First-principles data

anatase TiO2:Sb (I41/amd) with Sb_Ti on 3.12% of Ti sites, 9.1×10²⁰ cm⁻³, without spin-orbit coupling, periodic arrangement of neutral dopant atoms, undoped bulk r2SCAN cell dimensions by LAK on r²SCAN geometries (remark: the same calculation in HSE06 missed its lab check) => calculated change in the band gap (undoped host with as many electrons in jellium) 0.041 eV, optical effective mass (undoped host with as many electrons in jellium) 0.906 m_e, unscreened plasma energy (undoped host with as many electrons in jellium) 1.18 eV
P-4m2 GaAlAs2 with 3.4×10²⁰ Si atoms/cm³ occupying 1.56% of the As positions, ordered alloy, neutral dopants in a periodic supercell, undoped r2SCAN lattice parameters, without SOC by r2SCAN (remark: the same calculation in HSE06 missed its lab check) => calculated change in the band gap (undoped host with as many holes in jellium) 0.007 eV, rise of the absorption edge (undoped host with as many holes in jellium) 0.173 eV, optical effective mass (undoped host with as many holes in jellium) 0.469 m_e, unscreened plasma energy (undoped host with as many holes in jellium) 1.00 eV
2H-MoSe2 (P63/mmc) with Cl on 2.08% of the Se sites (6.7×10²⁰ cm⁻³), bulk layered crystal, periodic array of neutral dopants, at the undoped r2SCAN+rVV10 lattice, site symmetry 3m, no spin-orbit coupling by r²SCAN on r²SCAN+rVV10 geometries (remark: the same calculation in HSE06 missed its lab check; another form is close in energy, and other methods may prefer it) => calculated change in the band gap (undoped host with as many electrons in jellium) -0.002 eV
MgZnO2 (Pmc2₁) with Ga replacing 3.12% of the Mg atoms, a dopant density of 6.6×10²⁰ cm⁻³, ordered alloy, neutral dopants in a periodic supercell, undoped r2SCAN lattice parameters, without SOC by TASK on r²SCAN geometries (remark: the same calculation in HSE06 missed its lab check) => calculated change in the band gap (undoped host with as many electrons in jellium) -0.048 eV, rise of the absorption edge (undoped host with as many electrons in jellium) 0.652 eV, optical effective mass (undoped host with as many electrons in jellium) 0.456 m_e, unscreened plasma energy (undoped host with as many electrons in jellium) 1.41 eV
F-doped MgZnO2 (Pmc2₁), 3.12% F_O, 1.3×10²¹ cm⁻³, ordered alloy, periodic array of neutral dopants, site beside 2 Mg and 2 Zn, at the undoped r2SCAN lattice, site symmetry m, no spin-orbit coupling by r2SCAN (remark: the same calculation in HSE06 missed its lab check; another form is close in energy, and other methods may prefer it) => calculated change in the band gap (undoped host with as many electrons in jellium) -0.030 eV, rise of the absorption edge (undoped host with as many electrons in jellium) 1.085 eV, optical effective mass (undoped host with as many electrons in jellium) 0.505 m_e, unscreened plasma energy (undoped host with as many electrons in jellium) 1.90 eV
CdTe (F-43m) with Al on 6.25% of the Cd sites (9.0×10²⁰ cm⁻³), periodic array of neutral dopants, at the undoped r2SCAN+rVV10 lattice, no spin-orbit coupling by TASK on r²SCAN geometries (remark: the same calculation in HSE06 missed its lab check) => calculated change in the band gap (undoped host with as many electrons in jellium) -0.057 eV
Br-doped InGaZnO4 (R3m, 6.25% of O sites substituted, 3.1×10²¹ cm⁻³), Ga and Zn separated into different layers, periodic neutral dopants, 1Ga+3Zn neighbor site, undoped r2SCAN lattice parameters, site sym. 3m, w/o SOC by TASK on r²SCAN geometries (remark: the same calculation in HSE06 missed its lab check; the structure may be peculiar to so small a cell) => calculated change in the band gap (undoped host with as many electrons in jellium) -0.074 eV, rise of the absorption edge (undoped host with as many electrons in jellium) 1.866 eV, optical effective mass (undoped host with as many electrons in jellium) 0.649 m_e, unscreened plasma energy (undoped host with as many electrons in jellium) 2.55 eV
O_N-doped cubic BN (F-43m) at 6.25% N-site occupancy (5.3×10^21 cm^-3), without spin-orbit coupling, periodic arrangement of neutral dopant atoms, undoped bulk r2SCAN cell dimensions by LAK on r²SCAN geometries (remark: the same calculation in HSE06 missed its lab check) => calculated change in the band gap (undoped host with as many electrons in jellium) -0.099 eV, optical effective mass (undoped host with as many electrons in jellium) 0.482 m_e, unscreened plasma energy (undoped host with as many electrons in jellium) 3.90 eV